Calculated properties

## monoclinic HfO2 (P21/c), interstitial H next to interstitial O, net spin 1 μB at charge -2 and 0 μB at charge -3, in a metastable form at charge -2
DD-r²SCAN + one-dimensional multiphonon theory with HSE06 coupling results
remark: one charge is never the lowest (negative U); the pair isn't bound at some charges; the host also self-traps holes; from an extrapolated curve; other routes probably dominate; such values missed their lab check badly, and real capture can be far faster
direct multiphonon capture cross-section at 300 K (hole capture at charge -3): 2e-20 cm²

## *Al(CH3)2Cl → *Al(CH3)Cl + *CH3 on Al3Sc(111) (Al/Sc-terminated, Sc precoverage 10.3 nm⁻²), cell cross-section 1.16 nm^2
harmonic transition-state theory on RPBE//rev-vdW-DF2 results
remark: the surface itself rearranges; the program warned about an electronic state; an adsorbed state may be short-lived; it may split as it lands; the barrier may be too high, as the path starts above the reactants' lowest state; may be too fast, as any rise to the separated fragments isn't counted
log10 of the forward rate constant in s⁻¹ (200 °C): 3.1
log10 of the forward rate constant in s⁻¹ (300 °C): 4.9
log10 of the forward rate constant in s⁻¹ (400 °C): 6.2

## rutile TiO2 (P42/mnm), Cr on Ti's site, charge +1, spin 1/2, about C1 symmetry, nucleus: O with 1 Cr at 1.84 Å and 2 Ti at 2.00 to 2.07 Å, 1.84 Å from the atom with the most spin
r²SCAN on HSE06 geometries results
remark: in a test radical the isotropic part was over 25% off the all-electron value
isotropic ¹⁷O hyperfine coupling a: 1.88 MHz
axial ¹⁷O hyperfine coupling b (A∥ = a + 2b): -8.23 MHz

## H2 adsorbed on Ru(10-15) precovered with 2.4 PhEt per nm², 1.69 nm² cell, PhEt: ethylbenzene
r²SCAN+rVV10//rev-vdW-DF2 results
remark: a rough estimate, and no saddle
energy to press the molecule through the layer, relative to the gas: 0.30 eV

## thermal ALD of TiSi2 on Si/Ti-terminated C54-TiSi2(131) (axes a < b < c) from Ti(CH3CH(CH3)O)4, then SiCl4, then H2, doses: 10 Pa for 2 s then 100 Pa for 10 s then 100 Pa for 10 s, with 5 s purges
a mean-field microkinetic model on r²SCAN+rVV10//rev-vdW-DF2 (worse than guessing on published processes) results
remark: this model missed its lab check; growth from the precursor alone may be false; the model has no sink for the precursor's carbon, so any that stays limits growth; saturation is unsure, as dense layers rebuild the surface; no growth of TiSi2, with solid SiO2 favoured; that may be false, as this functional puts deposition too far uphill; not yet steady
net Si growth per cycle (300 °C): 0.10 atoms/nm²
net Ti growth per cycle (300 °C): 0.047 atoms/nm²
net Si growth per cycle (400 °C): 0.043 atoms/nm²
net Ti growth per cycle (400 °C): 0.021 atoms/nm²

## rutile TiO2 supercell (16 formula units) containing 1 interstitial Li plus 1 In substituting for Ti, most stable of the configurations tested, unstressed P1 structure, axes as in ideal rutile with a ≤ b
PBEsol on r²SCAN+rVV10 geometries results
remark: this method missed its lab check; the rutile cell can't hold a distortion that may lower it
optical permittivity along a: 6.74
optical permittivity along b: 6.80
optical permittivity along c: 8.06

## pristine MgO(100) surface, ligand transfer O* + CH3COCl → O-CO(CH3)* + Cl*, which hands Cl to a top Mg atom (originally bonded to 5 O), 1.41 nm^2 surface supercell
r²SCAN+rVV10 results
Bader charge of the reacting Mg atom at the transition state: 1.75 e
Bader charge of the reacting O atom at the transition state: -1.56 e
Bader charge of the reacting C atom at the transition state: 1.23 e
Bader charge of the reacting Cl atom at the transition state: -0.39 e

## gas-phase oxidative-addition pathway from Rh(CH2CHCH2)(CO)2 + CH4 to RhH(CH2CHCH2)(CH3)(CO)2
ωB97X-D3(BJ) results
remark: a species has a lower, rearranged form
reaction entropy at 298 K and 1 bar: -145.6 J/(mol K)
zero-point contribution to the reaction enthalpy: 4.6 kJ/mol

## Ni2Si (Pnma, orthorhombic), interstitial P diffusion, ground state P on a Si site with the Si kicked out, highest saddle point for migration along [010], P coordinated by 5 Ni and 2 Si, host Ni displaced from lattice sites
DFT-r2SCAN results
Bader charge of P: -0.79 e
Bader volume of P: 13.0 Å³

## gaseous HMe-amd, name: N,N'-dimethylacetamidine
binary-encounter-Bethe (BEB) theory on G0W0 levels//ωB97X-D3(BJ) results
remark: not checked against measurements
total electron-impact ionization cross section at 10 eV: 0.347 Å²
total electron-impact ionization cross section at 12 eV: 0.973 Å²
total electron-impact ionization cross section at 15 eV: 2.31 Å²
total electron-impact ionization cross section at 20 eV: 5.77 Å²
total electron-impact ionization cross section at 30 eV: 10.9 Å²
total electron-impact ionization cross section at 50 eV: 15.3 Å²

## a-InGaZnO4 surface at a coverage of 6.9 OH/nm², band of the Al-O stretch of O bonded to Al and two Zn (mixed with the skeletal bend at Zn bonded to four O; one mode per cell) at the reacting site before the step O-AlCl2* + H2O → O-AlCl(OH)* + HCl (earlier: AlCl3 monomer binds at O-H and loses Cl as HCl), supercell cross-section 1.2 nm²
rev-vdW-DF2 results
remark: one small patch, and a learned potential made the glass
mean length of the stretching bonds: 1.742 Å

## the reactant complex of the gas-phase abstraction Co(acac)2 + Cl → Co(CH3C(O)CHC(CH2)O)(acac) + HCl, quintet; acac: acetylacetonate
r²SCAN-D4//ωB97X-D3(BJ) results
remark: not checked against measurements
enthalpy at 298 K relative to the separated reactants: -191.4 kJ/mol

## 2H-WSe2, Re replacing W, net magnetization 0 μB (q = +1), 1 μB (q = 0)
DFT-HSE06 results
remark: such energies were too low in their lab check
vertical emission energy if radiative (electron capture at charge +1): 0.18 eV
vertical photoionization energy (electron release from charge 0): 0.65 eV
vertical emission energy if radiative (hole capture at charge 0): 0.78 eV
vertical photoionization energy (hole release from charge +1): 1.25 eV

## Al7BN8 (Cm, monoclinic), Sr replacing B, alloy with ordered site occupancies
DD-RSH-CAM results
remark: this method missed its lab check
transition level above valence band (+2/+1): 0.48 eV
transition level below conduction band (+2/+1): 5.42 eV

## hydroxylated α-Al2O3(0001), with 15.3 bridging OH per nm², reaction O-H* + Ta(NtBu)(NEt2)3 → O-Ta(NtBu)(NEt2)2* + HNEt2 (first ligand exchange), 1.37 nm² cell
ωB97M-V//r²SCAN+rVV10 results
remark: not checked against measurements
adsorption energy before reaction (negative if bound): -1.38 eV
reaction energy (from the separated reactants to the separated products): -1.05 eV
reaction energy (from the separated reactants to the separated products, at the best site found): -2.04 eV
reaction energy (from the separated reactants to the adsorbed products, before desorption): -0.46 eV

## (111)-oriented TiN with one NH on every N site of the next growth layer, surface Ti atom (bonded to 3 N, and to N of the adsorbate; 0.7 Å above the adsorbate-free surface's top heavy atom) beside intact adsorbed NH2, areal coverage of 1.08 per square nanometer
RPBE ΔSCF on r²SCAN+rVV10 geometries results
remark: its lab check passed, but had no case like this; an idealized termination; its calibration, in a metal, may not carry over; at best metastable, as a reacted form is lower; a bond of the surface opens
core-level Ti 2p3/2 binding energy (from the Fermi level, calibrated to one measured line): 455.47 eV

## bixbyite Y2O3, Fe replacing Y, 8a site, CN = 6 (O), d_avg = 2.28 Å
DFT-HSE06 results
remark: a charge may not be stable; the carriers may be the host's own; a further charge may be stable; this method missed its lab check
lowest stable charge: -2 e

## Ge-H bond oxidation by H2O2 with F⁻ ions in aqueous solution, GeH2(SiH3)-H cluster model of SiGe, 3 extra waters included explicitly, relative to the preassociated etchant at 1 M, single-step oxidation path
r²SCAN-D4/SMD//B3LYP-D4 results
remark: this method missed its lab check; B3LYP-D4 and ωB97M-V disagree, so the saddle may be misplaced; ωB97M-V's barriers for Ge and SiGe are far above those from measured etch rates
Gibbs energy barrier at 25 °C (largest rise from the reactants or any minimum reached first): 93.9 kJ/mol
log10 of the Eyring rate per bond in s⁻¹ (25 °C, 1 mol/L of preassociated etchant): -3.6

## gaseous BaH2, name: barium dihydride
binary-encounter-Bethe (BEB) theory on Hartree-Fock orbitals with an ωB97M-V threshold results
remark: this method missed its lab check; too low, as an outer core shell is left out
peak total electron-impact ionization cross section: 7.81 Å²

## β-Si3N4(0001) with 6.0 Si-H and 6.0 NH per nm², etch step (*N)2(*NH)SiH + H2O(g) → (*N)2SiH(OH)···*NH2 (H2O adding across the Si-N back bond (to *NH)), 1.50 nm² cell
transition-state theory on r²SCAN+rVV10 results
remark: this method missed its lab check on barriers
log10 of the rate of crossing the barrier in s⁻¹ (from the gas at 1 Torr, per free site, 25 °C): -17.2
log10 of the rate of crossing the barrier in s⁻¹ (from the gas at 1 Torr, per free site, 250 °C): -9.1
log10 of the rate of crossing the barrier in s⁻¹ (from the gas at 1 Torr, per free site, 600 °C): -4.7
log10 of the rate constant of crossing the barrier in s⁻¹ (from the adsorbed state, 25 °C): -13.1
log10 of the rate constant of crossing the barrier in s⁻¹ (from the adsorbed state, 250 °C): -2.5
log10 of the rate constant of crossing the barrier in s⁻¹ (from the adsorbed state, 600 °C): 3.1

## dissociation of adsorbed AlHF into adsorbed AlF and H on Pt(111)
harmonic transition-state theory on RPBE//rev-vdW-DF2 results
remark: the saddle is mainly another motion than the bond's breaking
log10 of the forward rate constant in s⁻¹ (200 °C): 12.1
log10 of the forward rate constant in s⁻¹ (300 °C): 12.2
log10 of the forward rate constant in s⁻¹ (400 °C): 12.3
log10 of the backward rate constant in s⁻¹ (300 °C, per site at unit coverages): 0.7

## bare Si(111), with adatoms and rest atoms (2×2), Cl atom (bonded to Si of the surface) of reacted SiMe3Cl (split into C3H9Si (on Si) and Cl (on Si)), coverage 0.65 per nm²
r²SCAN ΔSCF on r²SCAN+rVV10 geometries results
remark: its lab check passed, but had no case like this; the real surface's full reconstruction is left out; other products may be lower
core-level Cl 2p3/2 binding energy (from the vacuum level of the adsorbate-free surface, calibrated to one measured line): 203.80 eV

## ZrHfO4 (Pc, monoclinic), complex of F replacing O and Al replacing Zr, ferroelectric orthorhombic phase with alternating (001) planes of Hf and Zr, q = -2, at the O site neighboring 2 Zr at 2.04–2.16 Å and 1 Hf at 2.13 Å
DFT-r2SCAN results
Bader charge of O (one atom 3.6 Å from the defect's centre): -1.33 e
Bader charge of O (one atom 3.7 Å from the defect's centre): -1.38 e
Bader charge of Zr (one atom 3.8 Å from the defect's centre): 2.66 e
Bader charge of Zr (one atom 4.3 Å from the defect's centre): 2.44 e

## oxygen-vacancy–fluorine complex near the interface of an amorphous ZrO2 film on amorphous Al2O3, 0.1 angstroms inside the Al2O3 (amorphous) from interface 1
DFT-r2SCAN results
remark: one site in one model; not checked against measurements
binding energy (positive if bound) relative to a free F atom (charge -1 before and after): 6.75 eV